Simulation summary

1. triclinic In<sub>3</sub>Ga<sub>2</sub>AsSb<sub>4</sub> in P1, No. 1, Pb<sub>In</sub> center (next to 1 As and 3 Sb), 1 in every 9 substituted: PET-MAD-S 1.6 (machine-learned potential) energy of substitution 0.9 eV
2. tetragonal Rh<sub>5</sub>Pt<sub>2</sub> in I4/mmm, No. 139, (101) surface, film thickness 8.0 Å: SOGGA workfunction 4.9 eV
3. triclinic In<sub>4</sub>Sn<sub>3</sub>O<sub>12</sub> in P1, No. 1, Hg<sub>In</sub> center (site 3 of 4), 1 in every 8 substituted: rev-vdW-DF2 (remark: doubtful: it includes the strain energy of another functional's geometry) energy of substitution 4.5 eV
4. trigonal BaMgAsH in P3m1, No. 156: HISS calculated bandgap energy 2.8 eV